Calculated properties

PBE0-D3(BJ) predicts that gaseous SiF3(iPr-amd) (iPr-amd: N,N'-diisopropylacetamidinato) has a min. d(Si-F) (central atom–ligand) of 1.600 Å, a longest silicon-fluorine distance from centre to ligand of 1.622 Å, a min. d(Si-N) (central atom–ligand) of 1.797 Å, a longest silicon-nitrogen distance from centre to ligand of 1.971 Å, an IAO charge on the central Si of 1.89 e and a QTAIM charge on the central Si of 3.29 e.